First-principles data

## low-density amorphous InGaZnO₄ (5.53 g/cm³), Ga atom (neighbours O at 1.84, 1.87 and 1.87 Å; nearest metal Zn at 2.56 Å; 2.09 Å from the defect) with the most spin in its sphere at an O vacancy (charge +1; the missing O was bonded to 2 Ga and 2 Zn; nearest metals Zn at 1.8 Å, Ga at 2.1 Å, Ga at 2.4 Å, Zn at 2.6 Å and Ga at 3.1 Å)
HSE06 on r2SCAN geometries results
remark: a learned potential made the glass; this form is never the stable one in HSE06
net s spin on the atom (in its PAW sphere): 0.079 electrons
net p spin on the atom (in its PAW sphere): 0.108 electrons
net d spin on the atom (in its PAW sphere): 0.014 electrons